Simulation summary

Compound; Symmetry; System; Functional; Result
C4H12ClP; P63mc; -; r2SCAN+rVV10; "electron mass m* in the basal (ab) plane 0.60 m0; effective electron mass in the c direction 0.66 m0"
MgCd4O5; I4/mmm; -; DFT (r2SCAN); "mean Bader charge on magnesium atoms 1.75 e; mean Bader charge on cadmium atoms 1.25 e; mean Bader charge on oxygen atoms -1.35 e"
La2PdAl7; P-4m2; -; DFT (r2SCAN); "ratio of absorption cross-section to particle volume for a small sphere suspended in water at wavelengths of 400 to 700 nm 14 μm²/μm³; ratio of absorption cross-section to particle volume for a small sphere suspended in water at wavelengths of 700 to 1350 nm 3.4 μm²/μm³"
CuAgZn6; Pmm2; -; DFT (r2SCAN); "N_3d(E_F) of Cu in states/(eV·Cu atom) 0.062; N_4d(E_F) of Ag in states/(eV·Ag atom) 0.035; N_3d(E_F) of Zn in states/(eV·Zn atom) 0.005"
BaHfIr; P4/nmm; -; DFT (r2SCAN); worst-axis resistivity scaling figure of merit ρ_0 × λ 92.9 ×10⁻¹⁶ Ω m²
ScMgPdGa; F-43m; -; DFT (r2SCAN); "CIELAB lightness 71; CIELAB a* 9; colour coordinate b* 17; CIE 1976 a,b chroma 19"
LaSnOS2; P4/nmm; -; DFT (r2SCAN); "ratio of absorption cross-section to particle volume for a small sphere suspended in water at wavelengths of 400 to 700 nm 11 μm²/μm³; ratio of absorption cross-section to particle volume for a small sphere suspended in water at wavelengths of 700 to 1350 nm 13 μm²/μm³"
PrRh2Si2; I4/mmm; -; DFT (r2SCAN); "mean Bader charge on praseodymium atoms 1.60 e; mean Bader charge on rhodium atoms -0.98 e; mean Bader charge on silicon atoms 0.18 e"
BaBi2Al4O12; I4/m; -; DFT (r2SCAN); ΔE_f -2.45 eV/atom
Au5SnSi; P4/mmm; -; DFT (r2SCAN); "free-carrier plasma frequency 6.35 eV; √⟨v_F²⟩ 9.35 ×10⁵ m/s; interconnect figure of merit ρλ 12.0 ×10⁻¹⁶ Ω m²; minimum unscreened plasma frequency 5.35 eV; largest intraband plasma frequency 6.79 eV; ρ_0λ along the best axis 10.5 ×10⁻¹⁶ Ω m²"
Rb3La3NpSe8; R-3m; -; r2SCAN+rVV10; VB1–VB2 splitting in the spin channel of the VBM 0.03 eV
Zr2GaSi; P2_1/m; -; DFT (r2SCAN); ΔE_f -0.88 eV/atom
LaPd3Au2; P6/mmm; -; DFT (r2SCAN); ΔE_f -0.65 eV/atom
Pb3Ga3Ge2SbO14; P321; -; DFT (r2SCAN); "electron mass m* in the basal (ab) plane 0.49 m0; effective electron mass in the c direction 0.66 m0"
Ag2Au3In2; C2/m; -; DFT (r2SCAN); "N_4d(E_F) of Ag in states/(eV·Ag atom) 0.049; N_5d(E_F) of Au in states/(eV·Au atom) 0.080; N_5s(E_F) of In in states/(eV·In atom) 0.15; N_5p(E_F) of In in states/(eV·In atom) 0.38"
AgTaTeO6; P-31c; -; DFT (r2SCAN); "energy above the ground-state hull 36 meV per atom; atomisation energy per atom 4.99 eV/atom; D_calc 6.88 g/cm3; formation energy with SOC -1.627 eV/atom"
LaZr4S8; R-3m; -; DFT (r2SCAN); "real permittivity ε′ at 633 nm 6.2; optical dielectric constant (imaginary part, 633 nm) 0.55"
MoGa12Al6; R-3; -; DFT (r2SCAN); "nearest-neighbour Ga–Al distance 2.59 Å; minimum Ga–Ga interatomic distance 2.59 Å; nearest-neighbour Mo–Al distance 2.74 Å"
Na3Ca(CO3)(PO4); P2_1/m; -; r2SCAN + spin-orbit coupling; "energy separation of the spin-split valence bands 0.00 meV; spin-splitting parameter α of the valence band 0.00 eV Å; magnitude of the conduction-band spin splitting 0.00 meV; CB spin-splitting coefficient α 0.00 eV Å"
MnIn3Br5; I4/mcm; -; r2SCAN+U+rVV10; average manganese spin moment with its induced spin polarisation included 5 μ_B
Rb2KTiCl6; Immm; -; r2SCAN+U+rVV10; "energy above the ground-state hull 21 meV per atom; D_calc 2.61 g/cm3"
CsTlVS3; P-1; -; r2SCAN+rVV10; "principal EFG component V_zz at the V site 6.40 ×10²¹ V/m²; (V_xx − V_yy)/V_zz at the V site 0.65; magnitude of e²qQ/h at the V site 8.04 MHz; highest NQR transition frequency for V 1.65 MHz"
Ag2AuPSe4; I-4; -; r2SCAN+rVV10; V/N 24.5 Å^3/atom
TbPdIn; P-62m; -; DFT (r2SCAN); "Im ε_inter at ħω = 3 eV 11; Im ε_inter at ħω = 5 eV 6.8"
Li2BaMg(PO4)2; P-3; -; r2SCAN + spin-orbit coupling; "energy separation of the spin-split valence bands 0.00 meV; spin-splitting parameter α of the valence band 0.00 eV Å; magnitude of the conduction-band spin splitting 0.00 meV; CB spin-splitting coefficient α 0.00 eV Å"
NdAlH6; R-3m; -; DFT (r2SCAN); "occupation n_5d per Nd atom 1.9; occupied Nd 5d band center relative to the valence band maximum -2.68 eV; occupation n_3p per Al atom 1.8; occupied Al 3p band center relative to the valence band maximum -3.34 eV; occupation n_1s per H atom 1.2; occupied H 1s band center relative to the valence band maximum -2.73 eV"
HfPdAg; Cmcm; -; DFT (r2SCAN); mean imaginary dielectric constant ε₂ due to interband transitions at wavelengths of 800 to 2500 nm 11
Gd2SiAt2; P-3m1; Gd-155 Mossbauer data; r2SCAN+rVV10; "gadolinium isomer shift δ_IS (rel. to source in SmPd3 matrix) 0.50 mm/s; quadrupolar coupling constant at the Gd nucleus 0.06 mm/s; principal EFG component V_zz at the Gd site 0.134 ×10²¹ V/m²; (V_xx − V_yy)/V_zz at the Gd site 0.83"
Rb2CaCeSe4; P2/m; -; r2SCAN+rVV10 shifted to the HSE06 gap; "index of refraction at 589 nm for light polarized 34° from the c-axis 2.32; refractive index for 589 nm light polarised parallel to the b-axis 2.74; refractive index n at 16° from [100] (λ = 589 nm) 2.75"
Pt8Zn2Sb; C2/m; -; DFT (r2SCAN); "nearest-neighbour Pt–Zn distance 2.56 Å; nearest-neighbour Pt–Sb distance 2.66 Å; minimum Pt–Pt interatomic distance 2.72 Å"
Ba13Sn8Si6P22; I-42m; -; r2SCAN+rVV10; "occupation n_3p per P atom 4.2; occupied P 3p band center relative to the valence band maximum -2.33 eV"
V5Mo4Ni; P4/mmm; -; DFT (r2SCAN); "worst-axis resistivity scaling figure of merit ρ_0 × λ 15.4 ×10⁻¹⁶ Ω m²; current spin polarization -4 %"